First-principles data

Task: estimate the PET-OMat-S (machine-learned potential) result for AgNi2VS4 (P-42m).
Answer: heat of formation -0.6 eV per atom